Computed values

Cu2Ga9Y3 [C2/m], Sn_{Ga} (6-fold site), 1 in every 18 substituted | r2SCAN+D3(BJ)-ATM | electronic DOS in a window of about ±0.4 eV centered on the Fermi energy 0.289 states/eV per atom
CaMg2Au2 [P4/mmm], neutral Ca vacancy, 30-atom cell | HSE06 hybrid DFT | electronic DOS in a window of about ±0.4 eV centered on the Fermi energy 0.367 states/eV per atom
BN2Ti4 [Cmcm], C_{N}, 1 in every 12 substituted | r2SCAN+SOC | electronic DOS in a window of about ±0.4 eV centered on the Fermi energy 0.448 states/eV per atom
Ga2InMg9 [P4/mmm], Si_{Ga}, 1 in every 8 substituted | r2SCAN+D3(BJ)-ATM | electronic DOS in a window of about ±0.4 eV centered on the Fermi energy 0.368 states/eV per atom
CoFe3Ni8 [Fmmm] | DFT (PBEsol) | electronic DOS in a window of about ±0.4 eV centered on the Fermi energy 0.933 states/eV per atom | spin polarization near the Fermi level -52.92 % | max. atomic spin moment ms 2.780 μB
GaSc3 [Pm-3m] | LAK | electronic DOS in a window of about ±0.4 eV centered on the Fermi energy 1.337 states/eV per atom
AlSc2Si2 [C2/m], Ga_{Si}, 1 in every 12 substituted | r2SCAN+rVV10+SOC | electronic DOS in a window of about ±0.4 eV centered on the Fermi energy 0.458 states/eV per atom
Ir2CuZn [P4mm], neutral Zn-on-Ir antisite (next to 8 Ir and 4 Zn), 32-atom cell | r2SCAN meta-GGA | electronic DOS in a window of about ±0.4 eV centered on the Fermi energy 0.637 states/eV per atom
Ti3In [Pm-3m] | r2SCAN+SOC | electronic DOS in a window of about ±0.4 eV centered on the Fermi energy 1.230 states/eV per atom
CoPTa4 [I422], As_{P}, 1 in every 4 substituted | DFT (PBEsol) | electronic DOS in a window of about ±0.4 eV centered on the Fermi energy 0.669 states/eV per atom
Ga5O8Zn [I-4m2] | DFT (PBEsol) | electronic DOS in a window of about ±0.4 eV centered on the Fermi energy 0.080 states/eV per atom
Ti5TaRu6 [Immm] | HSE06 hybrid DFT | electronic DOS in a window of about ±0.4 eV centered on the Fermi energy 0.219 states/eV per atom